First-principles data

Q: What does harmonic transition-state theory on optB88-vdW//rev-vdW-DF2 give for the reaction Mo(CH2CHCH2)(Cp)* → Mo(Cp)* + CH2CHCH2* on Mo(110) (remark: the same calculation in rev-vdW-DF2 missed its lab check on barriers; an adsorbate's ring lies on the surface, and has nearly left its metal)?
A: The lg(k_rev/s⁻¹) at 300 °C, site-normalised, unit coverages is 6.9.

Q: What does harmonic transition-state theory on r2SCAN+rVV10//rev-vdW-DF2 give for the reaction Ru(dmbd)(CO)3* → Ru(CO)3* + dmbd* on Ru(0001) (dmbd: 2,3-dimethylbutadiene) (remark: the same calculation in rev-vdW-DF2 missed its lab check on barriers; a ligand is bound by another atom than usual; the path may rise further; only an estimate, as no saddle converged)?
A: The lg(k_rev/s⁻¹) at 300 °C, site-normalised, unit coverages is -4.5.